Computed values

When the neutral Te_i defect in SnGe2SeTe2 (P3m1, no. 156) (24 atoms per supercell, pure elements as reference) is calculated with PET-OMat-S (machine-learned potential), the formation energy is 2.15 eV.
When the neutral V_O defect (next to 3 Al) in Al4SnO8 (C2/m, no. 12) (26 atoms per supercell, pure elements as reference) is calculated with DFT-r2SCAN (remark: doubtful: it includes the strain energy of another functional's geometry), the formation energy is 6.92 eV.
We ran DFT-PBEsol on the neutral Ga_As defect in Ga3P2As (Imm2, no. 44) (30 atoms per supercell, pure elements as reference) and found that its formation energy is 2.26 eV.
When the neutral V_Ge defect in ordered Si0.875Ge0.125 (P-43m, no. 215) (32-atom host supercell, Ge-rich regime) is calculated with DFT-r2SCAN, the formation energy is 4.09 eV.
When the neutral V_O defect (3-fold site) in K3NbO8 (I-42m, no. 121) (24 atoms per supercell, pure elements as reference) is calculated with r2SCAN+D3(BJ), the formation energy is -0.06 eV.
When the neutral V_Si defect (site 7 of 9) in ordered Si2.25Ge0.75N4 (P1, no. 1) (28 atoms per supercell, pure elements as reference) is calculated with DFT-PBEsol, the formation energy is 12.03 eV.
When the neutral V_In defect in rock-salt indium nitride (32-atom host supercell, N-rich regime) is calculated with SevenNet-l3i5 (machine-learned potential), the formation energy is 3.59 eV.
When the neutral V_Y defect (site 1 of 2) in ordered YTa0.5Nb0.5O4 (C2, no. 5) (24 atoms per supercell, pure elements as reference) is calculated with DFT-r2SCAN (remark: doubtful: it includes the strain energy of another functional's geometry), the formation energy is 15.97 eV.
When a neutral Bi-on-K antisite in KBiS2 (R-3m) (28-atom cell, from the pure elements) is calculated with SevenNet-l3i5 (machine-learned potential), the formation energy is 2.70 eV.
When a neutral P-on-As antisite (site 2 of 2) in In6P3As2Sb (P1) (24-atom cell, from the pure elements) is calculated with DFT (LDA) (remark: doubtful: it includes the strain energy of another functional's geometry), the formation energy is 0.13 eV.
When a neutral O vacancy in AlInO3 (R3c) (40-atom cell, from the pure elements) is calculated with DFT (LDA) (remark: doubtful: it includes the strain energy of another functional's geometry), the formation energy is 5.38 eV.
When the neutral V_O defect (site 3 of 4) in ordered Sn0.5Ge0.25Si0.25O2 (Cmm2, no. 35) (24 atoms per supercell, pure elements as reference) is calculated with PBE+D3 (remark: doubtful: it includes the strain energy of another functional's geometry), the formation energy is 3.63 eV.
We ran MACE-MPA-0 (machine-learned potential) on the neutral V_N defect in titanium nitride (32-atom host supercell, N-rich regime) and found that its formation energy is 2.52 eV.
We ran DFT (LDA) on the neutral V_Zr defect (site 2 of 2) in ordered ZrGe0.5Si0.5O4 (Cmm2, no. 35) (24 atoms per supercell, pure elements as reference) (remark: doubtful: it includes the strain energy of another functional's geometry) and found that its formation energy is 16.06 eV.
When the neutral V_Al defect in aluminum arsenide (32-atom host supercell, Al-rich regime) is calculated with DFT-PBEsol, the formation energy is 4.16 eV.
When the neutral V_Te defect (site 5 of 7) in GeBiSb3Te7 (P3m1, no. 156) (36 atoms per supercell, pure elements as reference) is calculated with DFT (LDA) (remark: doubtful: it includes the strain energy of another functional's geometry), the formation energy is 2.28 eV.